ωB97M-V//r2SCAN+rVV10 run on SnF₄(001), reaction Sn(CH3COO)3* + F* → Sn vacancy + SnF(CH3COO)3(g) at a top Sn atom (originally bonded to 6 F), 1.65 nm² surface cell (remark: not checked against measurements) finished: energy required for desorption of the etch product = 3.90 eV
ωB97M-V//ωB97X-D3(BJ) run on gas-phase addition of HF to MoO₂Cl₂ to form MoO(OH)Cl₂F finished: ratio of the Eckart tunneling-corrected to the uncorrected rate constant for the highest TS at 100 °C = 1.8, ratio of the Eckart tunneling-corrected to the uncorrected rate constant for the highest TS at 200 °C = 1.4, ratio of the Eckart tunneling-corrected to the uncorrected rate constant for the highest TS at 300 °C = 1.3, ratio of the Eckart tunneling-corrected to the uncorrected rate constant for the highest TS at 400 °C = 1.2
detailed balance with unit sticking on rev-vdW-DF2 run on Al(CH₂CHCH₂)Cl₂(ads) on NiAl(100) with Al termination (remark: this method missed its lab check on binding energies) finished: log10 k_des (s⁻¹) at 200 °C = -15.2, log10 k_des (s⁻¹) at 300 °C = -9.2, log10 k_des (s⁻¹) at 400 °C = -4.9
PBEsol (partly with r2SCAN force constants) + T-matrix and Boltzmann transport run on InN, N vacancy, charge state +1, free-carrier scattering neglected, defect concentration 1 × 10²⁰ cm⁻³ (remark: the same calculation in r2SCAN missed its lab check on dopants that give free carriers; the defect's scattering is probably a little low; the host's gap nearly or wholly closes in this functional; a lower structure may have been missed; this charge state may not be the stable one) finished: average rate of phonon scattering by defects at 0.5 THz = 0.055 ns⁻¹, average rate of phonon scattering by defects at 1 THz = 1.7 ns⁻¹, average rate of phonon scattering by defects at 1.5 THz = 110 ns⁻¹, average rate of phonon scattering by defects at 2 THz = 64 ns⁻¹, average rate of phonon scattering by defects at 3 THz = 57 ns⁻¹, average rate of phonon scattering by defects at 4 THz = 59 ns⁻¹
RPBE run on a single S adatom on Al(111) (remark: not checked against measurements) finished: energy change on adsorbing an isolated atom on the surface (negative if bound) = -4.709 eV
PBEsol ΔSCF on r2SCAN+rVV10 geometries run on amorphous SiO2 with 4.1 OH per nm², Cl atom (in a molecule with no bond to the surface; bonded to Si; one of 2 alike) of intact adsorbed SiMe2Cl2, coverage 0.69 per nm² (remark: its lab check passed, but had no case like this; one small patch, and a learned potential made the glass; the surface is metastable, as it has a lower form) finished: BE(Cl 2p3/2) relative to E_vac of the surface prior to adsorption (single-line experimental calibration) = 205.40 eV
r2SCAN+rVV10 run on polar orthorhombic (Pca21) ZrO2 with Y on 12.5% of the cation sites, Si on 6.25% of the cation sites and compensating vacancies on 3.12% of the O sites, stress-free, one quasi-random Zr26Y4Si2O62 cell, single domain, axis 1 the long one and 3 along the polarization as counted from fluorite finished: clamped-ion piezoelectric stress constant e33 = 0.49 C/m2, relaxed-ion minus clamped-ion piezoelectric constant e33 = -1.16 C/m2, clamped-ion C33 = 419 GPa
r2SCAN+rVV10 run on layered hexagonal (held flat) AlN with Mg on 8.33% of the cation sites and Ge on 8.33% of the cation sites, stress-free, one quasi-random Al40Mg4Ge4N48 cell finished: volume/cation = 19.82 Å^3, ratio of lattice constants c/a = 1.262
r2SCAN run on amorphous InGaO_x (In/Ga = 1/5), O atom (bonded to 3 Ga; 3.87 Å from the defect) at an O vacancy with one H 2.2 Å away (charge -1; as H on metal; the missing O was bonded to 3 Ga; the metals nearest to the vacant site are Ga at 1.5 Å, Ga at 1.6 Å, Ga at 2.2 Å, In at 3.2 Å and Ga at 3.4 Å) (remark: not checked against measurements; a learned potential made the glass; metals trap two of the electrons, and in HSE06 such forms are almost never as stable as charge +1; without the cell's charged background, about 0.2 eV higher per unit of positive charge; with the core hole its sign may differ) finished: O 1s binding energy shift in the initial-state approximation, relative to the O mean in the pristine film = 0.74 eV, initial-state oxygen 1s core-electron binding energy minus that of the same atom without the defect = 0.01 eV
HISS run on Si on Ga's site with added H near the interface of Si3N4 on the polar faces of Al0.25Ga0.75N, 3.2 Å into the Al0.25Ga0.75N from interface 1, the metal face, (0001), of Al0.25Ga0.75N against Si3N4 (remark: one site in one model; the passivant doesn't stay bonded at the defect; not checked against measurements) finished: reaction energy ΔE of passivation by atom exchange with H₂ molecules, for a Fermi level in the middle of the Al₀.₂₅Ga₀.₇₅N band gap (ΔE < 0 if exothermic) = 0.59 eV
r2SCAN+rVV10 run on (Ca, Hf) co-substituted perovskite BaTiO₃ (2 Ca on Ba sites and 2 Hf on Ti sites per 8 formula units), single quasirandom supercell with Cm symmetry at zero stress (remark: not checked against measurements) finished: average Hf–ligand bond length = 2.062 angstrom, min. Hf bond length = 2.024 angstrom, effective CN of Hf atoms = 6, maximum displacement d_max of Hf from its ideal site = 0.08 angstrom, maximum displacement d_max of O from its ideal site = 0.11 angstrom
CCSD(T)//ωB97X-D3(BJ) run on gas-phase protolytic ligand exchange between AlH(CH₃)₂ and (CH₃)₃CNH₂ forming Al((CH₃)₃CNH)(CH₃)₂ and H₂ (remark: the same calculation in ωB97M-V missed its lab check on activation energies) finished: enthalpy of the singlet transition state relative to the separated reactants at 298 K = 1.9 kJ/mol
a collision-limit estimate on r2SCAN-D4//PBE0-D3(BJ) run on gas-phase reaction Cu(nacnac)(NH3) → Cu(nacnac) + NH3, nacnac: N,N'-dimethyl-2,4-pentanediiminato (remark: not checked against measurements) finished: upper-bound log10 k(p→∞) at 200 °C, with k in s⁻¹ = 8.6, upper-bound log10 k(p→∞) at 300 °C, with k in s⁻¹ = 10.1, upper-bound log10 k(p→∞) at 400 °C, with k in s⁻¹ = 11.1
r2SCAN+rVV10 run on (0001)-oriented wurtzite Al₀.₈₆B₀.₁₄N between short-circuited titanium-terminated TiN(111) electrodes, 8 cation planes thick, ordered alloy with zigzag chains of the rarer cation, rock-salt TiN strained to fit the film, single domain, at the interface that the polarization points away from (remark: not checked against measurements; an interface reacted) finished: out-of-plane separation Δz between the film's outermost cations and the electrode's terminating plane = 2.52 angstrom, buckling of the interfacial electrode plane = 0.18 angstrom, Bader charge per unit area of the electrode half nearer the interface = 6.31 e/nm², mean QTAIM charge of the outermost N atoms in the film = -2.29 e, largest outward offset of the film's N from its terminal cation layer = 1.08 angstrom
harmonic transition-state theory on rev-vdW-DF2 run on SiH₂Cl₂* dissociating into SiH₂Cl* and Cl* on Ru/Si-terminated RuSi (CsCl type) (110) precovered with 16.5 Ru per square nanometre, surface cell area 0.97 nm² (remark: this method missed its lab check on clean surfaces' barriers; the surface itself rearranges; the program warned about an electronic state; an adsorbed state may be short-lived; a lower path, on which other bonds change too, may exist; the path may rise further; only an estimate, as no saddle converged) finished: log10 of the reverse rate constant in s⁻¹ at 300 °C, per site at unit coverages = -10.5
HSE06 ΔSCF on r2SCAN geometries run on amorphous GaZnO_x (Ga/Zn = 2/1), Ga atom (with a share of the trapped electrons; neighbours O at 1.88, 1.89 and 1.95 Å; nearest metal Ga at 2.62 Å; 1.5 Å from the defect) at an O vacancy (charge 0; the missing O was bonded to 2 Ga and 1 Zn; nearest metals Ga at 1.5 Å, Ga at 1.5 Å, Zn at 2.3 Å, Ga at 2.9 Å and Ga at 3.3 Å) (remark: not checked against measurements; a learned potential made the glass) finished: Ga 2p core-level binding energy shift relative to the Ga average in the defect-free film = -0.33 eV